1. V2P4S13 (P-1, #2): r2SCAN+rVV10 √⟨u²⟩ per Cartesian component for V at 298 K 0.117 Å, √⟨u²⟩ per Cartesian component for P at 298 K 0.123 Å, √⟨u²⟩ per Cartesian component for S at 298 K 0.142 Å
2. BaCa2In6O12 (P-6): r2SCAN meta-GGA (remark: signs depend on the cell's orientation) ionic Pockels tensor component r22^ion 0.10 pm/V, ionic Pockels tensor component r11^ion -0.04 pm/V